First-principles data

Formula  System  Theory  Remark  Si–C distance for the scissile bond (attacked to departing atom) [Å]  Si···H separation of the attacked centre and the guest molecule's attacking atom [Å]  H(attacking)–H(transferred) distance [Å]  Internuclear distance r from the migrating H to the leaving-group C [Å]
amorphous SiCN:H with a hydrogen content of 21 at.% (simulation cell Si46N32C26H28)  reaction Si-C + H2 → Si-H + H-C of one molecule with one Si-C bond, molecule alongside one representative 1.91 Å linkage but not yet reacted, for attack on Si (linked to 2 N, 2 C) with C leaving (linked to 1 H, 3 Si, at 97°/112°/127° to the bond)  r2SCAN+rVV10  the glass is a bond-switching model  1.91  4.17  0.75  5.08